First-principles data

crystal; symmetry; system; functional; remark; result
tetragonal Cs5AuBr4; I4/mmm, No. 139; -; r²SCAN; -; "lowest zone-center optical phonon frequency (negative if imaginary) 12.53 cm-1; mean clamped-ion dielectric constant 2.660; directionally averaged long-wavelength refractive index 1.631; signed birefringence (nε − nω) -0.018"
tetragonal Zr2PdZn3In2; P-4m2, No. 115; -; LAK; -; computed bandgap 0.00 eV
trigonal Pt7Ni2; P-31m, No. 162; +1.6% biaxial strain in the (11-20) plane; r²SCAN; -; "density of electronic states g(E) within roughly 0.2 eV on either side of the Fermi level 0.879 states/eV per atom; spin polarisation near the Fermi level -26.45 %; highest spin moment of any atom 1.242 Bohr magnetons; energy difference ΔE with respect to the unstrained lattice 8.344 meV atom⁻¹; ⟨σ∥⟩ (tension positive) 5.541 GPa"
AuPdIn2; Pm; -; r²SCAN; -; avg. NN distance at the Pd site (9 neighbors) 2.877 Å
hexagonal ZrTaNb4N6; P-6m2, No. 187; -; r²SCAN; -; E_f -1.38 eV per atom
tetragonal Cu3ZnGa2; P4/mmm, No. 123; -; PET-OMat-S (machine-learned potential); -; E_f -0.04 eV per atom
Li2YScSeS3; Pm; -; PBEsol; -; "lowest zone-center optical phonon frequency (negative if imaginary) 81.12 cm-1; mean clamped-ion dielectric constant 7.003; directionally averaged long-wavelength refractive index 2.646"
orthorhombic V5Ru; Cmmm, No. 65; +0.75% biaxial strain in the (100) plane; LDA; -; computed bandgap 0.00 eV
hexagonal TaMoSi; P-62m, No. 189; -; PBEsol; -; "lowest zone-center optical phonon frequency (negative if imaginary) 92.25 cm-1; phonon contribution to the basal-plane electrical resistivity at 300 K 78.08 μΩ-cm; c-axis electron-phonon resistivity at 300 K 36.18 μΩ-cm; EPC constant λ 0.273; electronic mean free path ℓ at 300 K 5.253 nm"
tetragonal Li2InGaSe4; I-4, No. 82; -; HSE06; -; computed lowest direct bandgap 2.849 eV
trigonal Hf2TiSe3Te3; P3m1, No. 156; at 1 GPa; r2SCAN+D3(BJ); -; (V − V0)/V0 -3.146 %
orthorhombic Cs4Br2IClF4; Amm2, No. 38; -; HSE06; -; average distance between each I atom and its closest neighbour 2.369 Å
AlInGa4PAs5; Pmm2; -; PBEsol; -; CBM effective mass 0.04 m0
Cd4Zn3S5Te2; R3m; at 1.5 GPa; HSE06; -; computed lowest direct bandgap 0.496 eV
tetragonal HfSnO4; I41/amd, No. 141; -; PBEsol; -; E_f -2.46 eV per atom
tetragonal Ag2CaSiTe4; I-42m, No. 121; -; HSE06; -; average volume per atom 33.3 Å^3/atom
tetragonal Au2PdIn; I4/mmm, No. 139; -; PBEsol; -; "elastic stiffness constant C13 130.4 GPa; elastic stiffness constant C33 166.2 GPa; elastic stiffness constant C44 25.67 GPa; ħω_p (directional average) 7.460 eV; in-plane Drude plasma frequency 7.522 eV; Drude plasma energy ħω_p along the c axis 7.334 eV"
monoclinic ordered Hf0.5Ti0.5S3; Pm, No. 6; -; r2SCAN+D3(BJ); -; average volume per atom 19.4 Å^3/atom
CdHg2Zn2Te5; R3m; -; r²SCAN; without LO-TO splitting; top zone-centre optical mode 182 cm-1
tetragonal Zr4C3N; P4/mmm, No. 123; -; PBEsol; -; computed bandgap 0.00 eV
HfZrZn2; P4/mmm; -; PBEsol; doubtful; "phonon contribution to the basal-plane electrical resistivity at 300 K 24.20 μΩ-cm; c-axis electron-phonon resistivity at 300 K 26.16 μΩ-cm; EPC constant λ 0.080; electronic mean free path ℓ at 300 K 21.31 nm"
rutile SnO2; P42/mnm, No. 136; +3.6% shear strain between [001] and [110]; rev-vdW-DF2; -; lowest zone-center optical phonon frequency (negative if imaginary) 95.18 cm-1
orthorhombic Sr2AgMg; Amm2, No. 38; -; MACE-MPA-0 (machine-learned potential); -; lowest zone-center optical phonon frequency (negative if imaginary) 65.20 cm-1
hexagonal Ti2RuPtGa2; P-6m2, No. 187; -; OFR2; -; computed bandgap 0.00 eV
tetragonal ordered In0.8Al0.2Sb; I-4, No. 82; -; PET-OMat-S (machine-learned potential); without LO-TO splitting; top zone-centre optical mode 275 cm-1
trigonal AlSiP; P3m1, No. 156; -4.5% biaxial strain in the (0001) plane, other dimensions held; PBEsol+D3(BJ); -; "energy difference ΔE with respect to the unstrained lattice 62.36 meV atom⁻¹; ⟨σ∥⟩ (tension positive) -12.03 GPa"
ScHfNbO6; P-31c; -; DD-RSH-CAM; -; computed lowest direct bandgap 6.082 eV
2H-VSe2; P63/mmc, No. 194; -; rVV10; doubtful; density of electronic states g(E) within roughly 0.2 eV on either side of the Fermi level 0.292 states/eV per atom
cubic Cu2Al; Fm-3m, No. 225; -; vdW-DF3-opt2; -; average volume per atom 14.9 Å^3/atom
monoclinic Na2MoO2S2; C2/c, No. 15; -; PBEsol; -; average volume per atom 19.8 Å^3/atom
trigonal Sc2HfPt2; P-3m1, No. 164; -; PBEsol; -; electron-phonon resistivity at 300 K 33.0 μΩ-cm
ScAlN2; P2/m; -; SCAN; doubtful: it includes the strain energy of another functional's geometry; E_f -1.76 eV per atom